{"compound": "the aqueous cleavage of the Si-N bond of Si(OH)3-NHSiF3 (a cluster model of silicon nitride) by HF2⁻", "system": "3 further explicit waters, etchant at 1 mol/L, associative path", "method": "LC-ωPBE-D3(BJ)/SMD//B3LYP-D4", "remark": "this method missed its lab check", "ΔG(INT3, adduct) vs. separated reactants at 25 °C [kJ/mol]": 22.2, "ΔG‡ of TS4 (Si–N bond scission) measured from the separated reactants at 25 °C [kJ/mol]": 25.4, "Gibbs free energy of the product complex relative to the separated reactants at 25 °C [kJ/mol]": -11.1}